Formula  Space group  Case  Theory  Remark  Result
glassy InGaZnO4  -  Ga atom (bonded to 4 O; 3.71 Å from the defect) at an O vacancy (charge +2; the missing O was bonded to 2 In, 1 Ga and 1 Zn; nearest metals Zn at 2.5 Å, In at 2.5 Å, Ga at 2.7 Å, In at 2.8 Å and Zn at 3.1 Å)  DFT (r2SCAN)  not checked against measurements; a learned potential made the glass; without the cell's charged background, about 0.2 eV higher per unit of positive charge; with the core hole its sign may differ  initial-state Ga 1s binding-energy shift (relative to its element's mean in the defect-free film) -0.25 eV; initial-state Ga 1s binding-energy shift (relative to the same atom without the defect) 0.01 eV
isolated system of one neutral neon atom and one neutral arsenic atom  -  lowest-energy state found, separate α and β spatial orbitals  scalar-relativistic r2SCAN  -  expectation value of S² (2.8 Å apart) 3.75; expectation value of S² (3 Å apart) 3.75; expectation value of S² (3.25 Å apart) 3.75
gaseous CoO(CO)3  -  -  ωB97X-D3(BJ)  -  dipole moment 3.95 D
wurtzite GaN with Gd on 8.33% of the cation sites  -  (0001) film at 0% biaxial strain, one quasi-random Ga44Gd4N48 cell  r2SCAN+rVV10  the same calculation in HSE06 missed its lab check; 4f levels left out  calculated band gap (counting any defect levels) 2.29 eV
wurtzite AlN  -  O_N-V_Al complex, charge 0, spin 1, about Cs symmetry, nucleus: N with 3 Al at 1.87 to 1.88 Å, with the most spin, mean of 2 alike  hybrid DFT (HSE06)  -  isotropic ¹⁴N hyperfine coupling a 14.8 MHz; axial ¹⁴N hyperfine coupling b (A∥ = a + 2b) 17.4 MHz; quadrupole coupling eQVzz/h of ¹⁴N 5.12 MHz; field-gradient asymmetry η 0.03; net spin on the atom (in its Voronoi cell) 0.767 electrons; net s spin on the atom (in its PAW sphere) 0.020 electrons
amorphous mixed oxide of indium, gallium and zinc in the atomic proportions 1:3:6  -  7 In atoms, melt-quench model no. 4, without defects  HSE06 on r2SCAN geometries  such values missed their lab check, which had only other elements; a learned potential made the glass  mean size of the quadrupole coupling C_Q of ¹¹⁵In (over all) 278 MHz; mean size of the quadrupole coupling C_Q of ¹¹⁵In (over the 3 bonded to 5 O) 268 MHz; mean size of the quadrupole coupling C_Q of ¹¹⁵In (over the 4 bonded to 6 O) 285 MHz
SiO2  P3121  α-quartz phase, sheared on the (01-11) plane in the [2-1-10] direction, remaining stresses relaxed to zero  DFT (r2SCAN)  the indices depend on the axes' setting, which may be turned 180° about c from the usual one  volume change (at 21% shear strain) -3.4 %; volume change (at 24.5% shear strain) -4.7 %; volume change (at 28% shear strain) -6.0 %; volume change (at 29.8% shear strain) -6.9 %; volume change (at 31.5% shear strain) -7.8 %; volume change (at 35% shear strain) -9.2 %
polar orthorhombic (Pca21) ZrO2  -  (111)-oriented film, ε = +2% (biaxial), monodomain, x1 along the long cell axis, x3 along P referenced to fluorite  r2SCAN+rVV10  not checked against measurements  elastic constant C11 302 GPa; elastic constant C22 371 GPa; elastic constant C33 369 GPa; elastic constant C23 114 GPa; elastic constant C13 80 GPa; elastic constant C12 106 GPa
amorphous mixed oxide of indium, gallium and zinc in the atomic proportions 1:1:2  -  16 O atoms (those within 4 Å of the defect) at an O vacancy holding two H (charge 0; as two H on metals; the missing O was bonded to 2 In and 2 Zn; nearest metals Zn at 2.1 Å, Zn at 2.2 Å, In at 2.2 Å, In at 2.5 Å and Zn at 3.5 Å)  DFT (r2SCAN)  not checked against measurements; a learned potential made the glass  mean initial-state O 1s binding-energy shift (relative to the same atoms without the defect) 0.02 eV
gas-phase ion-pair formation e⁻ + BH2(OtBu) → BH(OtBu)⁺ + H⁻ + e⁻  -  -  PBE0-D3(BJ)//ωB97X-D3(BJ)  not checked against measurements  thermochemical threshold energy at 0 K 9.51 eV
Gd/F co-doped Hf0.5Zr0.5O2 (antipolar o-phase, Pbca, 6.25% Gd on cation sites, 3.12% F on anion sites)  -  cell and ions relaxed to zero stress, single Hf15Zr15Gd2O62F2 SQS cell  r2SCAN+rVV10  -  volume per cation site 33.75 Å³
tetragonal (P42/nmc) ZrO2 doped with 6.25 at.% Te (cation basis)  -  cell and ions relaxed to zero stress, single Zr30Te2O64 SQS cell  DFT (PBEsol)  not checked against measurements  mean optical permittivity 5.77
beta-Si3N4  -  Ti_Si-H_i complex, charge 0, spin 1/2, about Cs symmetry, nucleus: Si with 4 N at 1.69 to 1.76 Å, 2.96 Å from the atom with the most spin, mean of 2 alike  r2SCAN on HSE06 geometries  -  net spin on the atom (in its Voronoi cell) 0.012 electrons
bare (110) face of tungsten  -  reaction Mo(NtBu)2(NMe2)2 → Mo(NtBu)2(NMe2)* + NMe2* (Mo(NtBu)2(NMe2)2 = bis(tert-butylimido)bis(dimethylamido)molybdenum) at a full inhibitor layer of acetic acid (bound by AcOH → C2H3O2* + ½ H2; 7.4 per nm²), surface cell area 1.48 nm²  rev-vdW-DF2//r2SCAN+rVV10  not checked against measurements; from a constrained structure, not a true saddle; the inhibitors move aside, over an unknown barrier  transition-state energy (relative to the separated reactants) 7.02 eV; activation barrier (from the adsorbed state) 7.59 eV; shift of the transition-state energy by the inhibitor (inhibited less uninhibited surface, each at its best site) 11.77 eV
reaction cyclo[CH2CH2CH2CH2CH]* → cyclo[CH2CH2CH2CHCH]* + H* on Ni/Si-terminated NiSi(010) (axes b < a < c)  -  -  RPBE//rev-vdW-DF2  not checked against measurements  reaction energy (each species adsorbed separately) -0.25 eV
wurtzite Al0.67Sc0.33N(0001) capacitor with short-circuited Pd(111) electrodes  -  8 cation monolayers, chemically ordered with zigzag rows of the minor cation, single-domain state, abrupt contacts to fcc Pd strained onto the film  r2SCAN+rVV10  not checked against measurements  lower principal strain of the electrode to fit the film (positive if tensile) 2.2 %; higher principal strain of the electrode to fit the film (positive if tensile) 2.7 %
amorphous HfO2 with 6.7 OH per 100 Å² of surface  -  reaction O-H* + Hf(NMe2)4 → O-Hf(NMe2)3* + HNMe2 (Hf(NMe2)4 = tetrakis(dimethylamido)hafnium) at a full inhibitor layer of (diethylamino)trimethylsilane (bound by SiMe3(NEt2) + H* → SiC3H9* + C4H11N; 2.5 per nm²), less one molecule per cell,, surface cell area 1.19 nm²  r2SCAN+rVV10  not checked against measurements; one patch of a glass that a learned potential made  reaction energy (from the separated reactants to the adsorbed products) -1.58 eV
amorphous Al2O3 with 7.2 OH per 100 Å² of surface  -  reaction O-H* + InCp → O-In* + CpH (InCp = (cyclopentadienyl)indium), surface cell area 1.11 nm²  r2SCAN+rVV10  not checked against measurements; one patch of a glass that a learned potential made; the slab has a lower form  reaction energy (from the separated reactants to the adsorbed products) -0.90 eV; reaction energy (from the separated reactants to the separated products) -0.35 eV; desorption energy of the gaseous product 0.55 eV
bare MgO(100)  -  N atom (bonded to H and 2 C, and to Mg of the surface) of intact adsorbed HNMe2, coverage 0.71 per nm²  HSE06 ΔSCF on r2SCAN+rVV10 geometries  not checked against measurements  core-level N 1s binding-energy shift (relative to N bonded to H and 2 C in gaseous HNMe2) -0.12 eV
isolated Mo adatom on Ta(110) whose top layer contains Al at a fraction of 1/4  -  -  DFT (PBEsol)  not checked against measurements; the added element's arrangement is assumed  hopping diffusion barrier in the easiest direction 1.327 eV; barrier for exchange with a surface atom 1.447 eV
layered hexagonal (held flat) GaN with Yb on 4.17% of the cation sites  -  stress-free, one quasi-random Ga46Yb2N48 cell  HSE06 on r2SCAN+rVV10 geometries  not checked against measurements; 4f levels left out  highest filled level relative to the wurtzite phase's (aligned at the anions) 0.59 eV; lowest empty level relative to the wurtzite phase's (aligned at the anions) -0.03 eV
an α-In2Se3-type monolayer of Ga2S3  -  at -1% biaxial strain, uniform polarization reversal at fixed lattice, starting with the fourfold metal below and sixfold above, s is the path length over all atoms  r2SCAN+rVV10  not checked against measurements  height of the middle anion above the metals' mean at s = 0.34 Å 0.31 Å; height of the middle anion above the metals' mean at s = 0.68 Å 0.27 Å; height of the middle anion above the metals' mean at s = 1.02 Å 0.22 Å; height of the middle anion above the metals' mean at s = 1.35 Å 0.15 Å; height of the middle anion above the metals' mean at s = 1.67 Å 0.08 Å; height of the middle anion above the metals' mean at s = 1.96 Å 0.00 Å
ligand-exchange reaction CpNi(allyl) + SiH2Cl2 → CpNiH + SiHCl2CH2CHCH2 in the gas phase  -  -  ωB97M-V//ωB97X-D3(BJ)  -  Eckart tunneling factor at the highest transition state (100 °C, triplet path) 1; Eckart tunneling factor at the highest transition state (200 °C, triplet path) 1; Eckart tunneling factor at the highest transition state (300 °C, triplet path) 1; Eckart tunneling factor at the highest transition state (400 °C, triplet path) 1
gaseous Rh(CO)(CNMe)⁻  -  singlet, anion of: carbonyl(methyl isocyanide)rhodium  ωB97X-D3(BJ)  -  shortest Rh-C distance (center to ligand) 1.808 Å; longest Rh-C distance (center to ligand) 1.837 Å; C-Rh-C angle 119 degrees